| crystal | symmetry | system | functional | result |
|---|---|---|---|---|
| Zr4W3Re5 | Pm | (120) surface | r2SCAN | surface energy 3.06 J m⁻² |
| AgTaMoS4 | Pmma | - | r²SCAN+rVV10 | elastic shear modulus 23 GPa; Young's modulus (Y) 59 GPa |
| OsAs2Se | P21/c | - | PBEsol | density ρ 8.96 g cm⁻³; energy above the convex hull of competing phases -2 meV per atom; DOS(EF) 0.00 per eV per atom |
| La6Cu7ScO14 | No. 148 | - | r²SCANh | density ρ 5.34 g cm⁻³; energy above the convex hull of competing phases 38 meV per atom |
| Cu8Cd15BeIn8S32 | P-4 | - | r²SCANh | formation energy from the elements -0.76 eV/atom |
| CdSc2Se4 | No. 227 | - | DD-r²SCANH with spin-orbit coupling | Eg^dir − Eg (DD-r2SCANH) 0.00 eV |
| Zr3TeSe | No. 107 | - | r²SCAN+rVV10 | elastic shear modulus 48 GPa; Young's modulus (Y) 116 GPa |
| GeSbTe3 | R-3 | - | r²SCAN+rVV10 | density ρ 5.86 g cm⁻³; energy above the convex hull of competing phases -15 meV per atom; atomization energy per atom 2.98 eV/atom |
| InCl | No. 221 | (100) facet | r²SCAN+rVV10 | ionisation energy 5.01 eV |
| NiGa2S4 | P-3m1 | - | r²SCAN+rVV10 | energy barrier for interlayer sliding 1.50 meV/Å² |
| RaBa23Bi15O60(NO4) | R3m | - | PBEsol | net magnetic moment μ 0.00 μB/atom |
| TiW4 | No. 87 | - | r2SCAN | volume per atom 15.8 Å3/atom |